Calculated properties

transition-state theory on HSE06-D3(BJ)//r2SCAN+rVV10 predicts that the reaction N-H* + HfCp2Me2 → N-Hf(C5H5)2Me* + CH4 (HfCp2Me2 = bis(cyclopentadienyl)dimethylhafnium) at a full inhibitor layer of acetylacetone (enol) (bound by Hacac + NH2* → C5H7O2* + NH3; 3.4 per nm²) on a-Si3N4 with 4.3 NH2/nm² and 4.3 NH/nm² (A = 1.16 nm², P = 10 Pa) (remark: not checked against measurements; from a constrained structure, not a true saddle; its edge-sharing tetrahedra may be unusually reactive; one patch of a glass that a learned potential made; the slab has a lower form; with estimated vibrations) has a base-10 logarithm of the unimolecular rate constant from the adsorbed state in s⁻¹ at 250 °C of -67.4.

transition-state theory on rev-vdW-DF2//r2SCAN+rVV10 gives the reaction Al(iBu)3 → AlC8H18* + C4H9* (Al(iBu)3 = triisobutylaluminium) on non-crystalline SiO2 with 4.1 surface OH groups per square nanometer (A = 1.45 nm², P = 10 Pa) (remark: this method missed its lab check on sticking probabilities; one patch of a glass that a learned potential made; the slab has a lower form; with estimated vibrations) a base-10 logarithm of the unimolecular rate constant from the adsorbed state in s⁻¹ at 250 °C of 0.7.

transition-state theory on optB88-vdW//r2SCAN+rVV10 predicts that the reaction Hf(NMe2)4 → Hf(NMe2)3* + NMe2* (Hf(NMe2)4 = tetrakis(dimethylamido)hafnium) at a full inhibitor layer of butyl(dimethylamino)dimethylsilane (bound by SiMe2(nBu)(NMe2) → SiC8H20N* + ½ H2; 2.0 per nm²) on clean (110) facet of W (A = 1.48 nm², P = 10 Pa) (remark: not checked against measurements; with estimated vibrations) has a base-10 logarithm of the unimolecular rate constant from the adsorbed state in s⁻¹ at 250 °C of -18.4.

transition-state theory on optB88-vdW//r2SCAN+rVV10 gives the reaction [C4H9S]* + HfCp(NMe2)3 → NMe2* + [C4H9S]Hf(C5H5)(NMe2)2 (HfCp(NMe2)3 = (cyclopentadienyl)tris(dimethylamido)hafnium) at a full inhibitor layer of butanethiol (bound by BuSH → C4H9S* + ½ H2; 5.7 per nm²), less one molecule per cell, on clean (0001) facet of Ru (A = 1.57 nm², P = 10 Pa) (remark: not checked against measurements; from a constrained structure, not a true saddle; with estimated vibrations) a base-10 logarithm of the unimolecular rate constant from the adsorbed state in s⁻¹ at 250 °C of -38.9.

transition-state theory on ωB97M-V//r2SCAN+rVV10 predicts that the reaction Ru(tmm)(CO)3 → Ru(tmm)(CO)2* + CO (Ru(tmm)(CO)3 = tricarbonyl(trimethylenemethane)ruthenium) at a full inhibitor layer of butanethiol (bound by BuSH + OH* → C4H9S* + H2O; 3.3 per nm²) on non-crystalline HfO2 with 6.7 surface OH groups per square nanometer (A = 1.19 nm², P = 10 Pa) (remark: not checked against measurements; a structure isn't fully relaxed; from a constrained structure, not a true saddle; one patch of a glass that a learned potential made; with estimated vibrations) has a base-10 logarithm of the unimolecular rate constant from the adsorbed state in s⁻¹ at 250 °C of -23.0.

transition-state theory on optB88-vdW//r2SCAN+rVV10 predicts that the reaction ethanedithiol → C2H5S2* + H* (by S-H scission; ethanedithiol = 1,2-ethanedithiol) on amorphous Al2O3 with 7.2 OH per nm² (1.11 nm² cell, gas at 10 Pa) (remark: r2SCAN+rVV10 missed its lab check on sticking probabilities; one patch of a glass that a learned potential made; the slab has a lower form; with estimated vibrations) has a base-10 logarithm of the unimolecular rate constant from the adsorbed state in s⁻¹ at 250 °C of 4.9.

transition-state theory on ωB97M-V//r2SCAN+rVV10 gives the reaction AcOH → OAc* + H* (by O-H scission; AcOH = acetic acid) on model native oxide of W: a-WO3, 4.1 OH nm⁻² (A = 1.46 nm², P = 10 Pa) (remark: r2SCAN+rVV10 missed its lab check on sticking probabilities; a higher saddle may lie on the way; an unconfirmed saddle; one patch of a glass that a learned potential made; with estimated vibrations) a base-10 logarithm of the unimolecular rate constant from the adsorbed state in s⁻¹ at 250 °C of 4.8.

transition-state theory on rev-vdW-DF2//r2SCAN+rVV10 gives the reaction Hf(NMe2)4 → Hf(NMe2)3* + NMe2* (Hf(NMe2)4 = tetrakis(dimethylamido)hafnium) at a full inhibitor layer of pyrrole (bound by pyrrole → C4H4N* + ½ H2; 4.0 per nm²), less one molecule per cell, on clean (111) facet of Cu (A = 1.48 nm², P = 10 Pa) (remark: not checked against measurements; from a constrained structure, not a true saddle; the inhibitors move aside, over an unknown barrier; with estimated vibrations) a base-10 logarithm of the unimolecular rate constant from the adsorbed state in s⁻¹ at 250 °C of 9.2.